Calculations on Ir6FeNb (No. 187) with hybrid DFT (HSE06) (remark: not the ground state) yield a formation energy of -0.44 eV/atom. Calculations on In3GaP3Bi (No. 8) with MACE-MPA-0 (machine-learned potential) yield a bulk modulus B0 of 51 GPa.